First-principles data

## ordered CGe₀.₅Si₄.₅ in P3m1
DFT-PBEsol results
elastic Debye temperature: 593.6 K

## Ni3PdIn4 in Im-3m
SCAN results
remark: doubtful: it includes the strain energy of another functional's geometry
energy of mixing from PdIn and NiIn in the Pm-3m structure: 26.86 meV/atom

## AlAsSiSe in P3m1, -1% [112̄0] uniaxial strain
r2SCAN+D3(BJ) results
energy relative to the unstrained cell: 0.874 meV/atom
uniaxial stress, positive in tension: -1.179 GPa

## Ba₄BiTeSBr in I4̄m2
MS1 results
electron effective mass: 0.40 m_e

## MgHg₃SeTe₃ in R3m
DFT-HSE06 results
volume: 33.4 Å³/atom

## In2Ga2AsP3 in R3m
SOGGA results
volume: 23.3 Å³/atom

## BeMg3O4 in I-42m
MS-PBEl results
remark: doubtful
hole mass (harmonic mean over directions): 1.125 m_e

## Ti₅Ru in P4/mmm
DFT-PBEsol results
elastic constant C33: 166.7 GPa
elastic constant C44: 73.77 GPa
Poisson's ratio (Hill average): 0.308
longitudinal speed of sound in a polycrystal: 6.070 km/s
transverse speed of sound in a polycrystal: 3.196 km/s
elastic Debye temperature: 424.0 K

## RbScMgBr₆ in P312
DFT-PBEsol results
volume: 34.4 Å³/atom

## MgZr₃Pt₂AgAl₂ in Amm2
HSEsol results
calculated band gap: 0.00 eV

## LaCoNiB₂ in I4̄m2
SevenNet-0 (machine-learned potential) results
shear modulus (Hill average): 48.45 GPa
Young's modulus (Hill average): 130.0 GPa
elastic constant C11: 246.2 GPa
elastic constant C12: 88.69 GPa
elastic constant C13: 97.50 GPa
elastic constant C33: 180.8 GPa

## Sc₂InAlN₄ in P4mm
DFT-r2SCAN results
calculated band gap: 0.60 eV

## ZrAlGa₂ in P4/mmm
DFT-r2SCAN results
volume: 17.0 Å³/atom

## In₄Bi in P3̄m1
PBEsol+D3 results
density of states within about 0.2 eV of the Fermi level: 0.438 states/eV per atom

## AlSBr in C2/m
DD-PBE0 results
calculated smallest direct gap: 5.516 eV

## TiAg₂In₄ in P4/mmm
DFT-PBEsol results
lowest optical phonon at the zone centre (negative if imaginary): 56.38 cm⁻¹
resistivity from phonons at 300 K (in the basal plane): 19.20 μΩ cm
resistivity from phonons at 300 K (along c): 32.78 μΩ cm
electron-phonon coupling constant λ: 0.377
electrons' mean free path at 300 K: 8.586 nm

## PdCu₂ in C2/m
DFT-PBEsol results
volume: 12.5 Å³/atom

## H₃OBr in R3m
MS2 results
calculated smallest direct gap: 5.115 eV

## Zr₃NbGa₂C₂ in P3m1
DFT-HSE06 results
remark: doubtful: it includes the strain energy of another functional's geometry
formation energy: -0.82 eV/atom

## In₂GaP₂Sb in I4̄m2
HSEsol results
calculated smallest direct gap: 0.675 eV

## GeSi3 in R3m, +1.6% biaxial strain in the (0001) plane
DFT (LDA) results
energy relative to the unstrained cell: 6.614 meV/atom
mean in-plane stress, positive in tension: 3.135 GPa

## zinc-blende CdTe in F-43m, +4.5% shear strain between [001] and [110]
PET-OMat-S (machine-learned potential) results
energy relative to the unstrained cell: 4.234 meV/atom
shear stress: 0.849 GPa

## YBi₃O₄Se₂ in Amm2, +0.5% equibiaxial strain in (001)
DFT-HSE06 results
calculated band gap: 2.07 eV

## Mo3W5 in Pmm2
BLYP results
remark: doubtful: it includes the strain energy of another functional's geometry
formation energy: 0.12 eV/atom

## SrZn₂P₂ in P3̄m1
vdW-DF-C09 results
volume: 20.2 Å³/atom

## Zn₃Al₂S₅Se in R3
r2SCAN+D3(BJ) results
remark: doubtful: it includes the strain energy of another functional's geometry
formation energy: -1.11 eV/atom

## IrCuZn₄ in P4/mmm
DFT-PBEsol results
volume: 15.9 Å³/atom

## Sr2Ga2Si2PN5 in P1
DSH results
calculated smallest direct gap: 3.930 eV

## ScZr₃Sn₂ in P4̄m2
DFT-PBEsol results
remark: without LO-TO splitting
highest zone-center phonon: 251 cm-1

## TaTiMoRh in P4mm
PET-OMat-S (machine-learned potential) results
lowest optical phonon at the zone centre (negative if imaginary): 111.9 cm⁻¹

## SbSO in I4/mmm, +2% uniaxial strain along [110]
AM05 results
density of states within about 0.2 eV of the Fermi level: 0.122 states/eV per atom
energy relative to the unstrained cell: 4.096 meV/atom
uniaxial stress, positive in tension: 3.487 GPa

## Pt₂CuGa in P4/mmm, in the Pt₂CuAl lattice
DFT-r2SCAN results
resistivity times mean free path, ρλ (in the basal plane): 23.97 10⁻¹⁶ Ω m²
resistivity times mean free path, ρλ (along c): 15.62 10⁻¹⁶ Ω m²